{"formula": "BiCu3", "sg": "R-3m", "xc": "r2SCAN", "crystallographic density Dx [g/cc]": 10.54, "mean nearest-neighbour distance [angstrom]": 2.619, "a-axis length [angstrom]": 5.123, "lattice parameter c [angstrom]": 24.93, "minimum Bi–neighbor distance d_min [angstrom]": 2.927}
{"formula": "BCGe2Nb4", "sg": "P312", "xc": "r2SCAN", "crystallographic density Dx [g/cc]": 7.682, "mean nearest-neighbour distance [angstrom]": 2.345, "a-axis length [angstrom]": 5.672, "lattice parameter c [angstrom]": 12.56, "avg. NN distance at the Ge site (12 neighbors) [angstrom]": 2.991}
{"formula": "FNaPbSe", "sg": "P4/nmm", "xc": "PBEsol", "crystallographic density Dx [g/cc]": 6.481, "mean nearest-neighbour distance [angstrom]": 2.692, "a-axis length [angstrom]": 4.204, "lattice parameter c [angstrom]": 9.514, "avg. NN distance at the Na site (8 neighbors) [angstrom]": 2.909}
{"formula": "FeMn3Ti4", "sg": "I4/mmm", "case": "ordered I4/mmm structure with 42% unlike-atom pairs", "xc": "r2SCAN", "crystallographic density Dx [g/cc]": 6.617, "mean nearest-neighbour distance [angstrom]": 2.557, "a-axis length [angstrom]": 4.184, "lattice parameter c [angstrom]": 23.64}
{"formula": "C7Ge4Sn", "sg": "P3m1", "xc": "r2SCAN", "crystallographic density Dx [g/cc]": 5.856, "mean nearest-neighbour distance [angstrom]": 1.824, "a-axis length [angstrom]": 2.782, "lattice parameter c [angstrom]": 20.87, "avg. NN distance at the C site (4 neighbors) [angstrom]": 1.757}
{"formula": "MgNiSc2", "sg": "P4/mmm", "xc": "r2SCAN", "crystallographic density Dx [g/cc]": 3.637, "mean nearest-neighbour distance [angstrom]": 2.823, "a-axis length [angstrom]": 3.162, "lattice parameter c [angstrom]": 7.895, "avg. NN distance at the Ni site (8 neighbors) [angstrom]": 2.709}
{"formula": "CdNb8", "sg": "I4/mmm", "xc": "r2SCAN", "crystallographic density Dx [g/cc]": 8.632, "mean nearest-neighbour distance [angstrom]": 2.842, "a-axis length [angstrom]": 9.843, "lattice parameter c [angstrom]": 3.398, "avg. NN distance at the Cd site (14 neighbors) [angstrom]": 3.091}
{"formula": "In2MgN4Sn", "sg": "Pmm2", "xc": "HSE06", "crystallographic density Dx [g/cc]": 6.367, "mean nearest-neighbour distance [angstrom]": 2.091, "a-axis length [angstrom]": 3.650, "lattice parameter b [angstrom]": 4.694, "lattice parameter c [angstrom]": 6.525, "avg. NN distance at the In site (5 neighbors) [angstrom]": 2.226}